HSE06 predicts that Fe3Al (Fm-3m) (+1.2% biaxial strain in the (111) plane) has a volume of 12.7 A^3/atom.
HSE06 predicts that tetragonal HfN2OZr (I4mm) (at a pressure of 9 GPa) has a calculated bandgap of 2.93 eV.
HSE06 predicts that rhombohedral BCl2CsO3Zn2 (R32) (under biaxial strain of -1.5% in the (0001) plane) has a frequency of the lowest Γ-point optical mode (negative values denote imaginary frequencies) of 35.06 cm^-1.
r2SCAN gives monoclinic Ba4ClF7 (Pm) a conduction-band effective mass of 0.52 m_0.
r2SCAN predicts that trigonal Bi2Hf3P2Ta (P3m1) (remark: without LO-TO splitting) has a maximum zone-center phonon frequency (no LO-TO splitting) of 391 cm^-1.
r2SCAN predicts that monoclinic CaClO2Sb (P21/m) has a minimum first-shell distance around O of 1.961 Å and a maximum first-shell O–neighbour separation r_max of 2.184 Å.
HSE06 gives triclinic Ba4S7SeSn2 (P1) a volume of 31.0 A^3/atom.
PBEsol predicts that Ba2HoSbO6 (Fm-3m) (-3% biaxial strain in the (001) plane) (remark: not the ground state) has a magnetization M of 0.40 Bohr magnetons per atom.